We ran rev-vdW-DF2 on NH2* + O* → NH* + OH* over the Mo/Si-terminated (110) face of tetragonal MoSi2 (remark: not checked against measurements) and found that its ΔEr (each adsorbed species calculated separately) is 0.15 eV.

When the etch step (*N)3Si(OH) + H2O(g) + H2O(g) → (*N)2Si(OH)2 + *NH + H2O(g) (H2O breaking the Si-N back bond, with a second H2O as the proton's relay) on amorphous Si3N4 substrate covered with NH2 at 4.3 per nm² and NH at 4.3 per nm² (cleavage of the 1.78 Å bond of the Si initially coordinated by O at 1.65 Å and N at 1.73, 1.78 and 1.79 Å, cell area 1.16 nm²) is calculated with r2SCAN+rVV10 (remark: not checked against measurements; a better way to the gas may need less; its edge-sharing tetrahedra may be unusually reactive; one patch of a glass that a learned potential made; one site of one small amorphous model; the surface is metastable, as it has a lower form), the energy required to desorb the volatile reaction product is 0.54 eV.

We ran HSE06 on the complex formed by Ga-site Mg and an As vacancy defect in zinc-blende gallium(III) arsenide (#216) (lowest-energy configuration for each charge state) (remark: the spin is unsure) and found that its relaxation volume of the defect with charge -2, electron chemical potential at the VBM is -19.6 Å³, its relaxation volume in charge state -2 with the Fermi level at the conduction band minimum is -57.1 Å³, its minimum dE_f/dε over defect orientations for biaxial tensile strain in the (001) plane, q = -2, EF at the VBM is 34 meV/%, its upper bound over defect orientations of the formation energy change per unit tensile biaxial strain in the (001) plane, charge -2, Fermi level at VBM is 236 meV/%, its minimum ∂E_form/∂ε over orientations, uniaxial tension along [110] with lateral relaxation, charge state -2, Fermi level at Ev is -13 meV/% and its formation energy change per unit tensile strain under [110] uniaxial stress, highest value over orientations, q = -2, EF at the valence band maximum is 138 meV/%.

We ran B3LYP-D4/C-PCM with no outer waters on [TiCl4(H2O)2]⁻ dissolved in water (octahedral, spin multiplicity 2) and found that its harmonic wavenumber of the highest-frequency mode is 3817 cm⁻¹.

When the reaction cyclo[CH(Si)CHCHCHCH]* → (Cp)* + Si* on Si/Ti-terminated Ti5Si3(0001) is calculated with harmonic transition-state theory on RPBE//rev-vdW-DF2 (remark: the program warned about an electronic state), the log10 k_fwd (s⁻¹) at 200 °C is 12.9, the log10 k_fwd (s⁻¹) at 300 °C is 12.9, the log10 k_fwd (s⁻¹) at 400 °C is 13.0 and the 300 °C reverse rate constant per site at unit coverages, log10(k/s⁻¹) is 3.4.

When Os migration by the vacancy mechanism in IrAl (Pm-3m) (starting from Os on Al's site and a vacancy of Al, whose lowest pair has Os moved to Ir's site) is calculated with r2SCAN (remark: not checked against measurements; the ideal crystal is unstable in this method; an upper bound; activation energies built on it missed their lab check), the Em (3D) is 2.24 eV and the peak energy of the highest impurity–vacancy exchange step, measured from the most strongly bound impurity–vacancy pair is 2.11 eV.

When Al(CH3CH(CH2)CH3)3* → Al(CH3CH(CH2)CH3)2* + CH3CH(CH2)CH3* on the mixed Al/Ni-terminated (110) surface of NiAl with 6.1 Cl/nm² preadsorbed (surface cell area 1.64 nm²) is calculated with r2SCAN+rVV10//rev-vdW-DF2 (remark: the same calculation in rev-vdW-DF2 missed its lab check on clean surfaces' barriers; the saddle has no imaginary mode on a rigid slab; the layer rearranges into a higher form than its reference, and a lower one may exist; the search may have missed a lower arrangement of the layer; the saddle is mainly another motion than the bond's breaking), the ETS − E(gas-phase reactant) is -0.76 eV.

We ran r2SCAN on a Ga atom (bonded to 4 O; 3.60 Å from the defect) at an O vacancy (charge +2; the missing O was bonded to 2 Ga and 1 Zn; nearest metals Ga at 2.0 Å, Ga at 2.3 Å, Zn at 2.5 Å, Ga at 3.1 Å and Ga at 3.4 Å) in amorphous Ga-Zn oxide (Ga:Zn = 2:1) (remark: such values missed their lab check; a learned potential made the glass; includes a lasting rearrangement of the glass) and found that its ⁷¹Ga QCC (C_Q) is 24.1 MHz and its asymmetry ηQ of the quadrupole coupling tensor is 0.75.

We ran TASK on an N vacancy near the SiO2/Si3N4 interface (a-Si3N4 side of interface 1, d = 0.7 Å) (remark: one site in one model; shallow levels aren't counted; the defect moves or rebonds away from this site) and found that its energetically favored charge state with the Fermi level at the top of the valence band of amorphous Si3N4 is 1 e and its defect charge state with the Fermi level at the conduction band edge of amorphous Si3N4 is -1 e.

When the reaction in water in which H2O2, acting with HF, oxidizes the Si–Ge bond of SiH(OH)2-GeH3 (a molecular model of SiGe) (1 mol dm⁻³ preassociated etchant, 3 further water molecules treated explicitly, oxidation in more than one elementary step) is calculated with ωB97M-V/C-PCM//B3LYP-D4 (remark: this method missed its lab check; ωB97M-V's barriers for Ge and SiGe are far above those from measured etch rates), the largest free energy barrier at 25 °C measured from the reactants or any preceding minimum is 80.3 kJ mol⁻¹ and the lg(k/s⁻¹) per bond from Eyring theory at 25 °C and c(preassociated etchant) = 1 mol/L is -1.3.

We ran r2SCAN on Al-site Mg in alpha-aluminium oxide (#167) (total magnetic moment 1 μB for q = 0 and 0 μB for q = -1) (remark: depends on the cell's size; from an extrapolated curve; such barriers missed their lab check, and real ones can be far lower) and found that its ΔEb for hole capture, q = -1 (classical, from potential energy curves along the configuration coordinate) is 0.03 eV and its Marcus barrier for hole capture in charge state -1 is 0.03 eV.

We ran r2SCAN on a Zn atom (neighbours O at 1.87, 1.88 and 1.96 Å; nearest metal Zn at 2.86 Å; 2.35 Å from the defect) at an O vacancy (charge +2; the missing O was bonded to 1 Ga and 2 Zn; nearest metals Zn at 2.1 Å, Zn at 2.3 Å, Ga at 2.9 Å, Zn at 3.1 Å and Zn at 3.2 Å) in amorphous In-Ga-Zn oxide (In:Ga:Zn = 1:1:4) (remark: not checked against measurements; a learned potential made the glass; without the cell's charged background, about 0.2 eV higher per unit of positive charge; with the core hole its sign may differ) and found that its initial-state Zn 1s core-level binding energy shift relative to the Zn average in the defect-free film is 0.80 eV and its initial-state Zn 1s core-level shift (CLS) from the same atom's binding energy in the pristine structure is 0.67 eV.